Within HSEsol+SOC, InGa2BAs2P2 in Cm is found to have a hole effective mass (harmonic mean over directions) of 0.195 m_e and an InGa₂BAs₄–InGa₂BP₄ mixing energy (Cm endmembers as reference) of -3.621 meV atom⁻¹. Within LDA, In3AlS6 in R3 is found to have a hole effective mass (harmonic mean over directions) of 0.650 m_e. Al2 B1 Ga1 N4 in I-42m was studied in r²SCAN, where its hole effective mass (harmonic mean over directions) equals 0.613 m_e. K1 Rb3 S2 in P-4m2 was studied in r²SCAN, where its hole effective mass (harmonic mean over directions) equals 2.787 m_e. P2 S1 in P2₁/m was studied in BEEF-vdW, where its hole effective mass (harmonic mean over directions) equals 0.391 m_e. Within MS0, Br2 H3 I1 S3 Th3 in Cm (remark: doubtful) is found to have a hole effective mass (harmonic mean over directions) of 1.155 m_e. As4 B4 Ga1 Sb1 in I-4 was studied in LDA, where its hole effective mass (harmonic mean over directions) equals 0.264 m_e. Br6 P1 Rb1 in C2/m was studied in r²SCAN, where its hole effective mass (harmonic mean over directions) equals 1.022 m_e, its G_VRH equals 3.62 GPa, its Hill Young's modulus EH equals 9.64 GPa, its VRH Poisson's ratio equals 0.330 and its polycrystalline longitudinal sound velocity equals 2.001 km s⁻¹. Cl1 O1 Sr1 in C2/m was studied in MN15-L (remark: doubtful), where its hole effective mass (harmonic mean over directions) equals 5.620 m_e. Within r2SCAN+D3(BJ), Ba3 Br4 I4 Sr1 in Pm is found to have a hole effective mass (harmonic mean over directions) of 0.914 m_e. Within LDA, Br6 Pb1 Sr1 Tl2 in R3 is found to have a hole effective mass (harmonic mean over directions) of 1.758 m_e and a TlPbBr₃–TlSrBr₃ mixing energy (R3c endmembers as reference) of 4.561 meV atom⁻¹. Within r²SCAN, Ge3 Hf1 O12 Sr4 in P-1 (remark: doubtful) is found to have a hole effective mass (harmonic mean over directions) of 1.214 m_e. Within r2SCAN+D3(BJ), Br3 Cs2 Cu1 Fr2 in Cmmm (remark: doubtful) is found to have a hole effective mass (harmonic mean over directions) of 1.886 m_e. TlPbTeI in R3m was studied in PBEsol, where its hole effective mass (harmonic mean over directions) equals 0.266 m_e, its G_VRH equals 10.79 GPa, its Hill Young's modulus EH equals 28.48 GPa, its elastic stiffness coefficient c11 equals 36.67 GPa and its elastic stiffness coefficient c12 equals 18.75 GPa. LuGa4N5 in I4/m was studied in r²SCAN, where its hole effective mass (harmonic mean over directions) equals 0.445 m_e. Within LDA, Al1 As4 In5 P2 in R3 is found to have a hole effective mass (harmonic mean over directions) of 0.079 m_e. Within PBEsol, Cd2 Mg1 Te6 Zn3 in Pmm2 is found to have a hole effective mass (harmonic mean over directions) of 0.227 m_e, a G_VRH of 17.32 GPa, a Hill Young's modulus EH of 45.99 GPa, a VRH Poisson's ratio of 0.328 and a polycrystalline longitudinal sound velocity of 3.523 km s⁻¹. Within AM05, As5 B1 Ga4 in I-4m2 is found to have a hole effective mass (harmonic mean over directions) of 0.108 m_e. Cs1 Ge2 K1 Pd1 in P-6m2 was studied in rev-vdW-DF2 (remark: doubtful), where its hole effective mass (harmonic mean over directions) equals 0.484 m_e. Within LDA, Ca2 O7 P2 in C2/m is found to have a hole effective mass (harmonic mean over directions) of 2.433 m_e. Ag1 F6 Ga1 Sn1 in P3 was studied in rVV10 (remark: doubtful), where its hole effective mass (harmonic mean over directions) equals 6.260 m_e. Within PBEsol, Mg2 S5 Te2 Zn5 in R3m (remark: doubtful: the gap is so narrow that the bands may be inverted) is found to have a hole effective mass (harmonic mean over directions) of 0.269 m_e. Within WC, ScVO4 in C2/m (remark: doubtful) is found to have a hole effective mass (harmonic mean over directions) of 2.928 m_e. Within r²SCAN, Mo3WS12 in P1 is found to have a hole effective mass (harmonic mean over directions) of 2.237 m_e. Li1 Mo1 Na1 S4 in I-4 was studied in r²SCAN, where its hole effective mass (harmonic mean over directions) equals 2.018 m_e. F1 N1 Si1 Sn1 Sr6 in F-43m was studied in r²SCAN (remark: doubtful: the gap is so narrow that the bands may be inverted), where its hole effective mass (harmonic mean over directions) equals 0.068 m_e. Within PBEsol, Al2 Ga1 In1 N4 in P-42m is found to have a hole effective mass (harmonic mean over directions) of 0.484 m_e. Within MVS, ScNbS4 in P2/c is found to have a hole effective mass (harmonic mean over directions) of 0.279 m_e. NaAlS2 in P-4m2 was studied in GAM (remark: doubtful), where its hole effective mass (harmonic mean over directions) equals 1.601 m_e. Within LDA (VWN), Po1 Se2 in C2/m (remark: doubtful) is found to have a hole effective mass (harmonic mean over directions) of 0.209 m_e. Within PBEsol, As1 Ga1 O3 in R3m is found to have a hole effective mass (harmonic mean over directions) of 1.571 m_e, an elastic stiffness coefficient c11 of 219.1 GPa, an elastic stiffness coefficient c12 of 125.6 GPa, an elastic stiffness coefficient c13 of 34.06 GPa and an elastic stiffness coefficient c33 of 130.7 GPa. Ca1 Se4 Sr1 in P2/c was studied in LDA (remark: doubtful: this method may have relaxed the cell to another structure than the given one), where its hole effective mass (harmonic mean over directions) equals 0.476 m_e.